## β-Si3N4(0001) (NH2: 6.0 nm⁻², NH: 6.0 nm⁻²), band of the Si-N stretch of NH2 bonded to Hf and Si (one mode per cell) at the reacting site before the step N-Hf(NH2)(NEtMe)2* + NH3 → N-Hf(NH2)2(NEtMe)* + HNEtMe (earlier: Hf(NEtMe)4 binds at N-H and loses NEtMe as HNEtMe, then NH3 replaces the grafted group's NEtMe with NH2, releasing HNEtMe), cell covering 1.5 square nanometres
rev-vdW-DF2 results
average length of the bonds undergoing the stretching vibration: 1.770 Å

## OH-terminated α-cristobalite SiO2(101) with 4.9 single Si-OH groups per nm², band of the Si-O stretch of OH bonded to Hf and Si (mixed with the torsion of OH bonded to Si; 2 modes per cell) at the reacting site before the step Hf-O-H* + HfCl4 → Hf-O-HfCl3* + HCl (earlier: HfCl4 binds at O-H and loses Cl as HCl, then H2O replaces the grafted group's Cl with OH, releasing HCl (three times)), cell covering 1.6 square nanometres
r2SCAN+rVV10 results
average length of the bonds undergoing the stretching vibration: 1.668 Å
longitudinal interatomic force constant (Cartesian IFC) of the bond: 19.9 eV/Å²
contribution of the assigned motion to the band: 47 %

## bare Ru(0001), band of the C-C stretch of CH bonded to two C and Ru (mixed with the C-C stretch of CH bonded to two C; the lower in wavenumber of 2 such; one mode per cell) at the reacting site before the step C5H5* + H* → CpH (earlier: CpH dissociates at a bond to H), 1.0 nm² cell
DFT (PBEsol) results
average length of the bonds undergoing the stretching vibration: 1.464 Å

## amorphous InGaZnO4 with 6.9 OH per nm², band of the Ga-O stretch of OH bonded to Ga and W (mixed with the antisymmetric W-F stretch of F bonded to W; Ga-F stretch of F bonded to Ga and W; one mode per cell) at the reacting site before the step O-H* + O-WF5* → (O)2WF4* + HF (earlier: WF6 binds at O-H and loses F as HF), 1.2 nm² cell
r2SCAN+rVV10 results
remark: one small patch, and a learned potential made the glass
average length of the bonds undergoing the stretching vibration: 1.967 Å
longitudinal interatomic force constant (Cartesian IFC) of the bond: 6.4 eV/Å²
contribution of the assigned motion to the band: 32 %

## Si(100)-(2×1) surface made up of H–Si–Si–NH2 dimers with all NH2 groups on one side of the row, band of the Si-N stretch of NH2 bonded to Si (3 modes per cell) at the reacting site after the step N-H* + MoO2Cl2 → N-MoO2Cl* + HCl, cell covering 1.2 square nanometres
DFT (PBEsol) results
remark: the product may have lower forms
average length of the bonds undergoing the stretching vibration: 1.752 Å

## hydroxylated monoclinic HfO2(-111), with 2.3 terminal OH and 2.3 bridging OH per nm², band of the O-H stretch of hydrogen-bonded OH bonded to two Hf (one mode per cell) at the reacting site after the step O-H* + SiH3(NSi2H6) → O-SiH3* + disilazane, 1.3 nm² cell
rev-vdW-DF2 results
remark: the product may have lower forms
average length of the bonds undergoing the stretching vibration: 1.006 Å

## pristine Mo(110) slab, band of the C-H stretch of CH3 bonded to C (the higher in wavenumber of 2 such; one mode per cell) at the reacting site after the step ZnEt2 → ZnEt* + Et*, cell covering 1.1 square nanometres
DFT (PBEsol) results
remark: the product may have lower forms
average length of the bonds undergoing the stretching vibration: 1.101 Å

## bare TiN(100), band of the antisymmetric Hf-Cl stretch of Cl bonded to Hf and Ti (one mode per cell) at the reacting site after the step HfCl4 → HfCl3* + Cl*, 1.2 nm² cell
rev-vdW-DF2 results
remark: the product may have lower forms
average length of the bonds undergoing the stretching vibration: 2.386 Å

## Si0.5Ge0.5(100)-(2×1), with one H on each dimer atom, band of the Si-H stretch of SiH bonded to three Ge (one mode per cell) at the reacting site before the step Si-H* + Hf(NEtMe)4 → Si-Hf(NEtMe)3* + HNEtMe, 1.2 nm² cell
rev-vdW-DF2 results
remark: one random arrangement of the alloy
average length of the bonds undergoing the stretching vibration: 1.505 Å

## hydroxylated MgO(111) at a bridging-OH coverage of 13.1 per nm², band of the antisymmetric C-H stretch of CH3 bonded to N (3 modes per cell) at the reacting site after the step O-H* + Hf(NMe2)4 → O-Hf(NMe2)3* + HNMe2, cell covering 0.9 square nanometres
r2SCAN+rVV10 results
remark: the product may have lower forms
average length of the bonds undergoing the stretching vibration: 1.095 Å
longitudinal interatomic force constant (Cartesian IFC) of the bond: 28.9 eV/Å²

## amorphous Al2O3 with 7.2 OH/nm², band of the O-H stretch of hydrogen-bonded OH bonded to two Al (the lower in wavenumber of 2 such; one mode per cell), cell covering 1.1 square nanometres
r2SCAN+rVV10 results
remark: one small patch, and a learned potential made the glass
average length of the bonds undergoing the stretching vibration: 0.981 Å
longitudinal interatomic force constant (Cartesian IFC) of the bond: 40.9 eV/Å²
H···O H-bond distance: 1.88 Å